First-principles data

* InAl5Sb6 (Pm), Se substituting for Sb (site 6 of 6), 1 in 12: r2SCAN+rVV10 (remark: doubtful: it includes the strain energy of another functional's geometry) substitution energy 0.16 eV
* Fe4Co5 (I4/mmm): DFT-PBEsol magnetic moment per atom 2.13 μB per atom
* SnPd<sub>2</sub>Pt<sub>2</sub>(110) surface (C2/m, #12), 10.2 Å film: hybrid DFT (HSE06) (remark: doubtful: it includes the strain energy of another functional's geometry) surface energy per unit area 1.69 J m⁻²
* Zn<sub>5</sub>HgSe<sub>3</sub>Te<sub>3</sub> (Cm, #8), neutral selenium vacancy (next to 2 Hg and 2 Zn), 36-atom cell, from the pure elements: PET-MAD-S 1.6 (machine-learned potential) formation energy E<sub>f</sub> 2.03 eV
* Mg<sub>3</sub>Si<sub>2</sub> (P4/mbm, #127): DFT (r2SCAN) DOS within ~0.4 eV of E<sub>F</sub> 0.265 states/eV per atom
* Ir2NiO6 (P42/mnm), (001) surface, 4.6 Å film: HSE12s maximum local spin moment 1.764 μ_B
* hexagonal GaYO<sub>3</sub> (P6<sub>3</sub>cm, #185), germanium at the gallium position, 1 in 6: DFT-PBEsol calculated largest gap near E<sub>F</sub> 2.668 eV, calculated gap between the highest occupied and lowest unoccupied levels 0.000 eV
* FeHf<sub>6</sub>Te<sub>2</sub> (P31m, #157), chlorine at the tellurium position, 1 in 6: DFT (r2SCAN) unit-cell edge length a 7.698 Å, lattice parameter c 3.500 Å, mean distance between the dopant and its 9 nearest neighbours 2.932 Å, relative change in volume per atom -1.344 %
* VTi<sub>2</sub>WC<sub>4</sub>(11-20) surface (R3m, #160), 7.5 Å film: DFT (r2SCAN) DOS within ~0.2 eV of E<sub>F</sub> 0.372 states/eV per atom
* ThOPo (P4/nmm): DFT (LDA) m<sub>e</sub>* 0.40 m_e
* spinel VMg<sub>2</sub>O<sub>4</sub>, hafnium at the vanadium position, 1 in 4: DFT-PBEsol DOS within ~0.4 eV of E<sub>F</sub> 0.284 states/eV per atom, electron spin polarization in an energy window around E<sub>F</sub> 99.34 %, total spin magnetic moment of the cell 3 μ_B, maximum local spin moment 0.890 μ_B
* LaBi2Sc3O9 (Cm): hybrid DFT (HSE06) calculated band gap E<sub>g</sub> 3.31 eV
* MnTl<sub>2</sub>SiSe<sub>4</sub>(100) surface (I-42m, #121), 11.9 Å film: DFT (r2SCAN) (remark: not the ground state) surface energy per unit area 0.20 J m⁻²
* AgAuK<sub>2</sub>O<sub>4</sub>(010) surface (Amm2, #38), 8.6 Å film: DFT (LDA) electron affinity 3.80 eV
* Pt<sub>4</sub>Ni<sub>3</sub>Co (I4/mmm, #139): DFT-PBEsol magnetic moment per atom 0.69 μB per atom
* SnNb<sub>2</sub>Hf(010) surface (P2<sub>1</sub>/m, #11), 5.4 Å film: hybrid DFT (HSE06) E<sub>vac</sub> − E<sub>F</sub> 3.83 eV
* Ga<sub>4</sub>Al<sub>3</sub>MnCo<sub>8</sub> (Pm-3m, #221): DFT-PBEsol bulk elastic modulus 201 GPa
* AgZnSr<sub>8</sub> (Cmmm, #65): hybrid DFT (HSE06) Debye characteristic temperature from elastic data 149.3 K
* IGZO (R3m, #160), rhenium at the gallium position, 1 in 4: HLE16 total spin magnetic moment of the cell 4 μ_B
* AuRhHf<sub>4</sub> (P4/mmm, #123), neutral rhodium vacancy, 24-atom cell: mBEEF DOS within ~0.4 eV of E<sub>F</sub> 0.596 states/eV per atom
* MnPtCu2 (I4/mmm): DFT (r2SCAN) formation enthalpy -0.32 eV atom⁻¹
* Co<sub>6</sub>VMn<sub>2</sub>Ge<sub>3</sub> (Immm, #71): DFT (r2SCAN) mean atomic volume 11.6 Å³/atom
* SnZnSr (P6<sub>3</sub>/mmc, #194): DFT-PBEsol DOS within ~0.4 eV of E<sub>F</sub> 0.284 states/eV per atom
* titanium aluminide (P3m1, #156): HSE12s DOS within ~0.4 eV of E<sub>F</sub> 0.654 states/eV per atom
* Cu3PSe4 (Pmn21), Cd substituting for Cu (site 1 of 2), 1 in 12: DFT-PBEsol calculated gap between the highest occupied and lowest unoccupied levels 0.000 eV
* Ni<sub>5</sub>Pt<sub>2</sub>Fe<sub>2</sub>, slab cut parallel to the (100) plane, about 12 Å thick (on the ordered crystal's own axes), with Mn for the outermost Ni: DFT-PBEsol magnetic moment per atom 1.64 μB per atom
* Cu<sub>10</sub>Au<sub>5</sub>Ag (Immm, #71): GAM DOS within ~0.4 eV of E<sub>F</sub> 0.280 states/eV per atom, energy of mixing ΔE<sub>mix</sub> (reference states: Au<sub>3</sub>Cu<sub>5</sub> and Ag<sub>3</sub>Cu<sub>5</sub>, both in space group Cmmm) -5.917 meV atom⁻¹
* Ge2STe (P21/m), (110) surface, 16.4 Å film: DFT-PBEsol surface energy per unit area 0.36 J m⁻²
* TaVSi (P4/nmm), (100) surface, 15.8 Å film: hybrid DFT (HSE06) calculated band gap E<sub>g</sub> 0.00 eV
* In<sub>2</sub>Pt<sub>3</sub> (P6<sub>3</sub>/mmc, #194), silicon at the indium position (site 3 of 3), 1 in 16: DFT (r2SCAN) unit-cell edge length a 5.590 Å, lattice parameter c 13.85 Å, mean distance between the dopant and its 9 nearest neighbours 2.756 Å, relative change in volume per atom -0.646 %
* Sn<sub>3</sub>Ca<sub>9</sub>O<sub>2</sub> (P-3m1, #164), gallium at the tin position (site 2 of 2), 1 in 6: PET-OMat-S+D3(BJ) (machine-learned potential) substitution energy 1.35 eV
* Pb<sub>3</sub>Mg<sub>2</sub>S<sub>3</sub>Se<sub>2</sub>(11-20) surface (R-3m, #166), 6.0 Å film: hybrid DFT (HSE06) mean nearest-neighbor separation 2.590 Å, vertical distance between the film's topmost and bottommost nuclei 4.198 Å, shortest nearest-neighbor distance 2.388 Å